When the (11-20) surface of HfSiC2 [P63mc] (8.3 Å film) is calculated with PBEsol, the E_vac − E_VBM is 3.88 eV.
When a (010)-oriented surface of orthorhombic intermetallic CoAgSn2 [Pmn21] (13.8 Å slab) is calculated with PBE, the WF is 4.43 eV.
We ran PBEsol on the (10-10) surface of hexagonal-diamond Ge [P63/mmc] (6.9 Å film, hydrogen-capped) and found that its E_vac − E_VBM is 4.44 eV.
When a (110)-oriented surface of bcc indium (7.9 Å slab) is calculated with PBE (remark: doubtful: it includes the strain energy of another functional's geometry), the surface energy γ is 0.24 J m-2. When In (I4/mmm) is measured, the mean surface energy is 0.674 J/m² (high temperature, near melting point).
When a (0001)-oriented surface of ilmenite-type lithium tantalate [R-3] (4.8 Å slab) is calculated with PBE, the surface energy γ is 0.21 J m-2.
When a Se substitutional on As (12-fold site) in orthorhombic potassium strontium arsenide (K5Sr2As3) [Fmmm] (on 1 of 9 sublattice sites) is calculated with PBE, the calculated largest energy gap near the Fermi level is 0.333 eV and the calculated E_LUMO − E_HOMO is 0.000 eV.
When a (100)-oriented surface of orthorhombic tantalum iridium silicide (TaIrSi2) [Pmn21] (10.3 Å slab) is calculated with PET-MAD-S 1.6 (machine-learned potential), the surface energy γ is 1.53 J m-2.
When monoclinic ordered PtSi0.25Ge0.75 [Pm] is calculated with r2SCAN+SOC (remark: doubtful: it includes the strain energy of another functional's geometry), the mixing enthalpy with respect to Pnma PtSi and Pnma PtGe is 3.476 meV per atom.
When neutral antisite Bi on the Cu sublattice in hexagonal intermetallic BiCu [P63/mmc] (in the bismuth-rich limit, using a cell of 32 atoms) is calculated with PBE, the ΔEf is 1.46 eV.
When a S substitutional on Br in rhombohedral ordered Li0.5Na0.5Cl0.5Br0.5 [R3m] ((0001)-oriented, in-plane biaxial strain of -1.5%, 1 of 7 sites doped) is calculated with PBEsol, the net spin magnetic moment per cell is 1 μB and the largest local spin magnetic moment μ_spin is 0.770 μB.
We ran LDA on a sheet of Ga2TeSe [Cm] (3 layers) (remark: doubtful) and found that its E_vac − E_CBM is 4.08 eV.
When a Si substitutional on In (site 3 of 6) in monoclinic In3As2Sb [Pm] (on 1 of 12 sublattice sites) is calculated with PBE, the lattice parameter a is 7.736 angstrom, the unit-cell parameter b is 4.472 angstrom, the unit-cell parameter c is 10.86 angstrom, the average distance from the dopant site to its 4 nearest neighbors is 2.536 angstrom and the volume change per atom is -1.594 %.
We ran PBE on rutile molybdenum dioxide [P42/mnm] and found that its net magnetization is 0.62 μB per atom.
When rhombohedral intermetallic CaCu2ZrSn2 [R3m] is calculated with MACE-MPA-0 (machine-learned potential), the volume per atom is 21.8 Å^3/atom.
We ran PBE on a neutral native Si interstitial in rhombohedral ordered Sr0.75Ca0.25Si2 [R32] (24-atom host supercell, chemical potentials taken from the elemental phases) and found that its ΔEf is 2.23 eV.
When a (110)-oriented surface of B2 FeCo [Pm-3m] (4.0 Å slab) is calculated with PBE, the mean nearest-neighbour distance is 2.373 angstrom, the film thickness t from the outermost nuclear positions is 2.024 angstrom and the closest atom–atom distance is 2.373 angstrom.
When a neutral In monovacancy (site 2 of 2) in trigonal indium gallium antimonide (In2GaSb3) [P3m1] (24-atom host supercell, chemical potentials taken from the elemental phases) is calculated with PET-OMAD-S (machine-learned potential), the ΔEf is 2.15 eV.
When orthorhombic titanium molybdenum nitride (TiMoN) [Imma] is calculated with PBEsol, the volume per atom is 11.8 Å^3/atom.
We ran SevenNet-0 (machine-learned potential) on neutral antisite C on the Si sublattice (site 3 of 3) in trigonal ordered Sn0.5Si0.5C [P3m1] (36-atom host supercell, chemical potentials taken from the elemental phases) and found that its ΔEf is 4.83 eV.
When trigonal ordered In0.5Ga0.5P0.5As0.5 [P3m1] is calculated with HSE06+D3(BJ), the calculated min. direct gap is 0.665 eV.
We ran PBE+D3(BJ) on a neutral Ta monovacancy in trigonal TaPtS2Se2 [P-3m1] (supercell of 24 atoms) and found that its N(E) within ~0.4 eV of EF is 0.322 states/eV per atom.
When Si substituting for P in CaCd2P2 [P-3m1] (1 in 12) is calculated with r2SCAN, the lattice parameter a is 4.294 angstrom, the unit-cell parameter c is 7.067 angstrom, the average distance from the dopant site to its 7 nearest neighbors is 2.803 angstrom and the volume change per atom is 0.415 %.
We ran PBEsol on SnO2 [P3121] and found that its formation energy per atom is -1.37 eV atom⁻¹. In the lab, SnO2 (tetragonal, P42/mnm) shows a formation enthalpy of -580.7 kJ/mol (298 K).
When a Cd substitutional on In in trigonal ordered In0.25Ga0.75Se [P3m1] (on 1 of 4 sublattice sites) is calculated with PBE+D3(BJ), the calculated largest energy gap near the Fermi level is 0.422 eV and the calculated E_LUMO − E_HOMO is 0.000 eV.
We ran PBEsol on a neutral As monovacancy in trigonal InGaNAs [P3m1] (supercell of 36 atoms) and found that its N(E) within ~0.4 eV of EF is 0.105 states/eV per atom.
When orthorhombic titanium oxybromide (TiOBr) [Pmmn] is calculated with LDA, the N(E) within ~0.2 eV of EF is 0.559 states/eV per atom.
We ran PBEsol on a (0001)-oriented surface of phenacite-type germanium nitride (4.6 Å slab) and found that its mean nearest-neighbour distance is 1.788 angstrom, its film thickness t from the outermost nuclear positions is 3.851 angstrom and its closest atom–atom distance is 1.730 angstrom.
When an Al substitutional on Sn in rhombohedral ordered Sn0.25Si0.25Ge0.5 [R3m] (on 1 of 7 sublattice sites) is calculated with PBEsol, the lattice parameter a is 4.080 angstrom, the unit-cell parameter c is 20.33 angstrom, the average distance from the dopant site to its 4 nearest neighbors is 2.457 angstrom and the volume change per atom is -1.611 %.
When a (100)-oriented surface of orthorhombic ordered Mo0.5W0.5Si2 [Cmmm] (9.0 Å slab) is calculated with SCAN, the WF is 4.29 eV.
We ran PW91 on monoclinic ordered Sn0.5Si0.25Ge0.25O2 [C2] (remark: doubtful) and found that its hole effective mass (harmonic mean over directions) is 4.410 m_0.
We ran r2SCAN on tetragonal nickel oxide (NiO) [P42/mmc] (remark: doubtful: it includes the strain energy of another functional's geometry) and found that its formation energy per atom is -1.09 eV atom⁻¹. In experiments on NiO (Fm-3m), the formation enthalpy is -57.5 kcal/mol (298 K).
When a sheet of WSeS is calculated with r2SCAN (remark: doubtful: the cell and its end members may not have kept one structure), the ΔE_mix vs. isostructural 2D WSe2 and 2D WS2 is -1.05 meV per atom.